Simulation summary

threefold-coordinated Ga with a dangling bond, bonded to two As and one O, near the interface of Al2O3 on the Ga-terminated GaAs(001) surface, 0.8 Å into the GaAs from interface 1, the upper cation-terminated (001) face of GaAs against Al2O3, total charge 0, reaction: Ga• + H2O → Ga-OH + H by HSE06 (remark: one path at one site in one model; the released atom ends up bonded, not free; an end point may not be fully relaxed; the products have a lower arrangement; not checked against measurements) -> relative energy of the final state (zero: separated neutral dangling bond and H2O gas molecule) 0.21 eV
Si dangling bond back-bonded to two N and one O near the Si4O5N2/Si(001) interface, 1.9 Å into the amorphous Si4O5N2 from interface 1, total charge 0, reaction: Si• + H2O → Si-OH + H by HSE06 (remark: one path at one site in one model; an end point may not be fully relaxed; not checked against measurements) -> relative energy of the final state (zero: separated neutral dangling bond and H2O gas molecule) -0.26 eV
a Ge dangling bond (backed by two Si and one Ge) near the interface of SiO2 on relaxed Si0.5Ge0.5(001), 0.9 Å into the Si0.5Ge0.5 from interface 1, total charge 0, reaction: Ge• + H2O → Ge-OH + H by r2SCAN+rVV10 (remark: one path at one site in one model; the released atom ends up bonded, not free; the products have a lower arrangement; not checked against measurements) -> relative energy of the final state (zero: separated neutral dangling bond and H2O gas molecule) 0.15 eV
As DB (AsGaIn back-bonded) near Al2O3/In0.5Ga0.5As(001) with As termination, 1.4 Å into the In0.5Ga0.5As from interface 2, the lower As-terminated (001) face of In0.5Ga0.5As against Al2O3, total charge 0, reaction: among the atoms of As• + H2O, a step that breaks O-H and forms As-H by r2SCAN+rVV10 (remark: one path at one site in one model; not checked against measurements) -> relative energy of the final state (zero: separated neutral dangling bond and H2O gas molecule) -1.25 eV
a Ga dangling bond (backed by three N) near the interface of SiO2 on the polar faces of Al0.25Ga0.75N, 0.6 Å into the Al0.25Ga0.75N from interface 1, the metal face, (0001), of Al0.25Ga0.75N against SiO2, total charge 0, reaction: Ga• + H2O → Ga-OH + H by RPBE (remark: one path at one site in one model; the released atom ends up bonded, not free; may include a change elsewhere in the stack; the products have a lower arrangement; not checked against measurements) -> relative energy of the final state (zero: separated neutral dangling bond and H2O gas molecule) 0.91 eV